Computed values

Crystal & Space group & Functional & ΔHf [eV/atom] \\
\hline
SiGe2N4 & I-42d, no. 122 & DFT-PBEsol & -0.45 \\
D019 WIr3 & P63/mmc & MACE-MPA-0 (machine-learned potential) & -0.35 \\